At the r2SCAN level, La2FeIr2 [C2/c] shows a density of 10.91 g/cm³, a cohesive energy of 5.89 eV/atom and a states at Fermi level of 0.595 per eV per atom.
At the HSE06 level, CdZn7Se8 [F-43m] shows a density of 5.23 g/cm³ and an energy above competing phases of 11 meV/atom.
At the r2SCAN+rVV10 level, NbOBr3 [P-42_1m] shows a density of 4.45 g/cm³ and a cohesive energy of 4.38 eV/atom.
According to r2SCAN, Hf3Au4Sn4 [I-42m] has a density of 11.36 g/cm³, an energy above competing phases of -34 meV/atom and a cohesive energy of 4.59 eV/atom.
According to r2SCAN, Ca2NiOs3 [P6_3/mmc] has a density of 11.42 g/cm³, a cohesive energy of 5.48 eV/atom and a states at Fermi level of 0.772 per eV per atom.
According to r2SCAN, La5Al3Ti3O18 [P-1] has a density of 5.91 g/cm³, an energy above competing phases of 25 meV/atom and a cohesive energy of 6.87 eV/atom.
According to PBEsol, V6NiGe [Pm-3] has a density of 7.17 g/cm³, an energy above competing phases of 37 meV/atom and a states at Fermi level of 1.78 per eV per atom.
At the r2SCAN+D4 level, GeSbBr [P-3m1] shows a density of 4.64 g/cm³ and an energy above competing phases of 113 meV/atom.